Simulation summary

| Compound | Symmetry | Method | Net magnetic moment [μB/atom] |
|---|---|---|---|
| ZnBeBr4 | I222 | r2SCAN+rVV10 | 0.0 |
| BeAl2S4 | I-4 | r2SCAN+rVV10 | 0.0 |
| KLiTiO3 | C2/c | HSE | 0.0 |
| BiNbS2 | P6_3/mmc | r²SCAN | 0.0 |
| Bi2SiO5 | Aem2 | r²SCAN | 0.0 |
| CaHF (calcium hydride fluoride) | F-43m | r²SCAN | 0.0 |
| MgAuIn | P-62m | r²SCAN | 0.0 |
| MoRu2B2 | Cmmm | r²SCAN | 0.0 |